First-principles data

## Er4Rh7Sb6 in Im-3m
r2SCAN results
nearest neighbours (Rh–Sb): 2.69 Å
nearest neighbours (Er–Rh): 3.07 Å

## GaNbO4 in I-4
r²SCAN+rVV10 results
nearest neighbours (Ga–O): 1.82 Å
nearest neighbours (Nb–O): 1.84 Å

## Mg4MnAu5 in P4/mmm
r2SCAN results
nearest neighbours (Mn–Au): 2.78 Å
nearest neighbours (Mg–Au): 2.83 Å

## C14H15N3OS in P2_1
r²SCAN+rVV10 results
nearest neighbours (C–H): 1.08 Å
nearest neighbours (C–O): 1.24 Å
nearest neighbours (C–N): 1.34 Å
nearest neighbours (C–C): 1.37 Å
nearest neighbours (C–S): 1.71 Å

## LiPbPuBr6 in P-31c
r²SCAN+U results
nearest neighbours (Li–Br): 2.77 Å
nearest neighbours (Pu–Br): 2.89 Å
nearest neighbours (Pb–Br): 3.05 Å

## C4H8N2OS in P2_1/c
r²SCAN+rVV10 results
nearest neighbours (H–N): 1.01 Å
nearest neighbours (C–H): 1.09 Å
nearest neighbours (C–O): 1.23 Å
nearest neighbours (C–N): 1.32 Å
nearest neighbours (C–S): 1.68 Å

## MgAsS3 in C2/m
r²SCAN+rVV10 results
nearest neighbours (As–S): 2.16 Å
nearest neighbours (Mg–S): 2.63 Å

## Mg5Ir3 in Cmmm
r2SCAN results
nearest neighbours (Mg–Ir): 2.65 Å
nearest neighbours (Mg–Mg): 2.72 Å

## YCuS2 in P3m1
r2SCAN results
nearest neighbours (Cu–S): 2.29 Å
nearest neighbours (Y–S): 2.67 Å

## YAuSi2 in Cmcm
r2SCAN results
nearest neighbours (Si–Si): 2.29 Å
nearest neighbours (Au–Si): 2.49 Å
nearest neighbours (Y–Si): 3.02 Å

## HfZrTi2P2 in I4mm
r2SCAN results
nearest neighbours (Ti–Ti): 2.60 Å
nearest neighbours (Ti–P): 2.61 Å
nearest neighbours (Hf–P): 2.70 Å
nearest neighbours (Zr–P): 2.70 Å

## C24H30N2O6 in P1
r²SCAN+rVV10 results
nearest neighbours (H–O): 0.98 Å
nearest neighbours (H–N): 1.01 Å
nearest neighbours (C–H): 1.08 Å
nearest neighbours (C–O): 1.21 Å
nearest neighbours (C–N): 1.28 Å
nearest neighbours (C–C): 1.38 Å

## Rh3IrCu in P-1
r2SCAN results
nearest neighbours (Ir–Ir): 2.61 Å
nearest neighbours (Rh–Ir): 2.63 Å
nearest neighbours (Rh–Cu): 2.64 Å
nearest neighbours (Rh–Rh): 2.64 Å

## NpCo2 in R3m
r2SCAN results
nearest neighbours (Co–Co): 2.42 Å
nearest neighbours (Np–Co): 2.85 Å

## Ca3PdPt in P2_1/c
r2SCAN results
nearest neighbours (Pt–Pt): 2.79 Å
nearest neighbours (Ca–Pt): 2.88 Å
nearest neighbours (Pd–Pd): 2.89 Å
nearest neighbours (Ca–Pd): 2.93 Å

## MnSn2I6 in P-31m
r²SCAN+U+rVV10 results
nearest neighbours (Mn–I): 2.95 Å
nearest neighbours (Sn–I): 3.17 Å

## Co2CrGe in P4/mmm
r2SCAN results
nearest neighbours (Co–Cr): 2.47 Å
nearest neighbours (Co–Ge): 2.47 Å

## Sr2Pd4AlGe3 in P-4m2
r2SCAN results
nearest neighbours (Pd–Ge): 2.53 Å
nearest neighbours (Pd–Al): 2.56 Å
nearest neighbours (Sr–Pd): 3.33 Å

## Ba2La4Ti5O18 in R3m
r2SCAN results
nearest neighbours (Ti–O): 1.83 Å
nearest neighbours (La–O): 2.49 Å
nearest neighbours (Ba–O): 2.68 Å

## MgH10As4O16 in P-1
r²SCAN+rVV10 results
nearest neighbours (H–O): 0.98 Å
nearest neighbours (As–O): 1.65 Å
nearest neighbours (Mg–O): 2.05 Å

## MgZnHfO4 in Imma
r2SCAN results
nearest neighbours (Zn–O): 1.99 Å
nearest neighbours (Hf–O): 2.06 Å
nearest neighbours (Mg–O): 2.09 Å

## Sc2AuAl3 in R-3m
r2SCAN results
nearest neighbours (Au–Al): 2.65 Å
nearest neighbours (Sc–Al): 3.11 Å

## Cr2ZrTaO8 in Cmmm
r²SCAN+U results
nearest neighbours (Cr–O): 1.96 Å
nearest neighbours (Ta–O): 1.97 Å
nearest neighbours (Zr–O): 2.07 Å

## Sr3PdIn3Sn2 in P-62m
r2SCAN results
nearest neighbours (Pd–In): 2.99 Å
nearest neighbours (In–Sn): 3.08 Å
nearest neighbours (Sr–Pd): 3.16 Å